Calculated properties

## *CH2C + *O → *CHC + *OH on Mo(110)
r²SCAN+rVV10//rev-vdW-DF2 results
remark: not checked against measurements
Δ_rE for separately adsorbed species: 0.12 eV

## *CH3CH(CH3)CH2CH(CH3)CH3 → *CH3CH(CH3)CH2C(CH3)CH3 + *H over Ru(10-15)
RPBE//rev-vdW-DF2 results
remark: not checked against measurements
Δ_rE for separately adsorbed species: 0.19 eV

## amorphous SiO2 with 4.1 OH per nm², reaction O-H* + Mo(cht)(CO)3 → O-Mo(CO)3(cht·H)* (Mo(cht)(CO)3 = tricarbonyl(cycloheptatriene)molybdenum), 1.45 nm² cell
r²SCAN+rVV10 results
remark: not checked against measurements; one patch of a glass that a learned potential made; the slab has a lower form
reaction energy from the separated reactants to the adsorbed products: -1.12 eV